Calculated properties

Si–O bond cleavage in SiF₃-OSi(OSiH₃)₃ (a cluster model of SiO₂) by HF together with H₃O⁺ in aqueous solution (3 further explicit waters, etchant at 1 mol/L, its parts already together, an alternative to the lowest path found, associative path) was studied in PBE0-D3(BJ)/SMD//B3LYP-D4 (remark: this method missed its lab check), where its activation free energy at 25 °C (largest rise from the reactants or any earlier minimum) equals 52.4 kJ mol⁻¹.
the gas-phase electron-impact dissociative ionization HNiPr₂ + e⁻ → NiPr₂⁺ (rearranged) + H + 2e⁻ (parent molecule: diisopropylamine) was studied in ωB97M-V//ωB97X-D3(BJ), where its thermochemical reaction threshold ΔE(0 K) equals 9.06 eV.
Within PBEsol ΔSCF on r2SCAN+rVV10 geometries, a surface Mo atom (bonded to 10 Mo, and to C of the adsorbate; 0.1 Å above the adsorbate-free surface's top heavy atom; one of 2 alike) beside intact adsorbed SiMe3(NHSiMe3) on clean (110) surface of molybdenum (coverage 0.89 per nm²) (remark: its lab check passed, but had no case like this) is found to have a Mo 3d5/2 core-electron binding energy (CEBE) from E_F on a scale anchored to one measured line of 227.72 eV and a Mo 3d5/2 binding energy shift relative to the substrate peak of -0.18 eV.
Within r2SCAN-D4//ωB97X-D3(BJ), the unimolecular decomposition of BiOF(g) to BiF(g) and O(g) (remark: not checked against measurements) is found to have a bond dissociation energy D_0 of 3.67 eV.
A Ru atom (in C7H9Ru; bonded to 5 C, and to 2 N of the surface) of the adsorbed product of the step N-H* + Ru(EtCp)2 → N-Ru(EtCp)* + EtCpH on β-Si₃N₄(0001) (6.0 NH₂/nm², 6.0 NH/nm²) (coverage 0.67 per nm²) was studied in HSE06 ΔSCF on r2SCAN+rVV10 geometries (remark: not checked against measurements; the product may have lower forms; less sure for a transition metal in a compound), where its core-level Ru 3d5/2 binding-energy shift (relative to Ru bonded to 10 C in gaseous Ru(EtCp)2) equals -1.15 eV.
the gas-phase dissociation Ga(NMe3) → Ga + NMe3 was studied in PBE0-D3(BJ)//ωB97X-D3(BJ) (remark: not checked against measurements), where its bond dissociation energy D_0 equals 0.55 eV.
Within ωB97M-V//ωB97X-D3(BJ), gaseous Ni(acac)2 (name: bis(acetylacetonato)nickel) (remark: a ground state's spin is unsure; spin-contaminated) is found to have a cation energy change on optimisation from the neutral molecule's geometry of -0.13 eV and an energy change of the anion on relaxation from the neutral geometry of -0.48 eV.
As_Al in zinc-blende AlAs (in its lowest form at each charge) was studied in HSE06 hybrid DFT (remark: not checked against measurements), where its one third of the trace of the isotropic elastic dipole tensor, Tr(P)/3, in the +1 charge state with the Fermi energy at the valence-band edge (positive if the defect expands the lattice) equals 2.5 eV.
Within PBE0-D3(BJ)//ωB97X-D3(BJ), the gas-phase DEA channel NH₂Br + e⁻ → NHBr⁻ (as loosely bound fragments) + H (remark: not checked against measurements) is found to have a thermochemical reaction threshold ΔE(0 K) of 2.29 eV.
Within a collision-limit estimate on PBE0-D3(BJ) with Lindemann falloff, the gas-phase reaction cyclo[C(C(CH2)(CH3))CHCHC(CH3)CHCH] → cyclo[C(C(CH2)(CH3))CHCHC(CH2)CHCH] + H (remark: not checked against measurements) is found to have a decadic logarithm of the maximum rate coefficient in s⁻¹ at 300 °C in 100 Pa of N₂ of -16.2.
Within r2SCAN+rVV10, the reaction HfCp2Cl2 → Hf(C5H5)2Cl* + Cl* (HfCp2Cl2 = dichlorobis(cyclopentadienyl)hafnium) on hydroxylated (1̄11) surface of monoclinic ZrO₂, with 4.5 bridging OH groups per nm² (1.33 nm² cell) is found to have a d_TS(Hf–O) of the bond formed in the reaction of 2.06 angstrom, a d_TS(Cl–Zr) of the bond formed in the reaction of 2.77 angstrom, a d_TS(Hf–Cl) of the bond cleaved in the reaction of 3.13 angstrom, a lower bound for the imaginary normal-mode frequency of the first-order saddle point of 47 cm⁻¹ and a zero-point energy of the transition state less that of the separated reactants of 0.02 eV.
Zr_Ti in tetragonal PbTiO₃ in P4mm was studied in DD-RSH-CAM, where its only stable charge state equals 0.00 e.